Calculated properties

r²SCAN+rVV10 gives silver nitrite (AgNO$_2$) (No. 44) (remark: elastically unstable) a single-crystal elastic constant C44 of 15.8 GPa, a single-crystal elastic constant C55 of -1.5 GPa and a single-crystal elastic constant C66 of -2.2 GPa.
DFT (r2SCAN) predicts that Mg6Pt5Zn (P2/m) has a single-crystal elastic constant C11 of 206 GPa, a single-crystal elastic constant C12 of 87.8 GPa, a single-crystal elastic constant C13 of 51.2 GPa, a single-crystal elastic constant C22 of 199 GPa, a single-crystal elastic constant C23 of 79.4 GPa and a single-crystal elastic constant C33 of 201 GPa.
r²SCAN+rVV10 gives C$_{15}$H$_{11}$ClO$_2$ (No. 2) a single-crystal elastic constant C44 of 3.8 GPa, a single-crystal elastic constant C55 of 7.6 GPa, a single-crystal elastic constant C66 of 4.9 GPa, a single-crystal elastic constant C14 of 0.3 GPa, a single-crystal elastic constant C15 of 0.5 GPa and a single-crystal elastic constant C16 of -0.8 GPa.
DFT (r2SCAN) predicts that zirconium silicide (Zr$_5$Si$_3$) (No. 140) has a single-crystal elastic constant C11 of 274 GPa, a single-crystal elastic constant C12 of 58.8 GPa, a single-crystal elastic constant C13 of 86.7 GPa, a single-crystal elastic constant C33 of 177 GPa, a single-crystal elastic constant C44 of 79.3 GPa and a single-crystal elastic constant C66 of 87.9 GPa.
DFT (r2SCAN) predicts that calcium rhodium silicide (Ca$_3$Rh$_2$Si$_4$) (No. 12) has a single-crystal elastic constant C11 of 102 GPa, a single-crystal elastic constant C12 of 65.4 GPa, a single-crystal elastic constant C13 of 41.4 GPa, a single-crystal elastic constant C22 of 133 GPa, a single-crystal elastic constant C23 of 50.8 GPa and a single-crystal elastic constant C33 of 171 GPa.
r²SCAN+rVV10 gives ScOI (C2/m) a single-crystal elastic constant C44 of 57.7 GPa, a single-crystal elastic constant C55 of 9.3 GPa, a single-crystal elastic constant C66 of 4.4 GPa, a single-crystal elastic constant C15 of 0.8 GPa, a single-crystal elastic constant C25 of -1.4 GPa and a single-crystal elastic constant C35 of -7.8 GPa.
r²SCAN+rVV10 gives lanthanum silver telluride (La$_5$AgTe$_4$) (No. 71) a single-crystal elastic constant C44 of 13.2 GPa, a single-crystal elastic constant C55 of 55.7 GPa and a single-crystal elastic constant C66 of 13.8 GPa.
DFT (r2SCAN) predicts that Ga$_2$MnSe$_2$S$_2$ (No. 1) has a single-crystal elastic constant C45 of -0.3 GPa, a single-crystal elastic constant C46 of 1.0 GPa and a single-crystal elastic constant C56 of -0.3 GPa.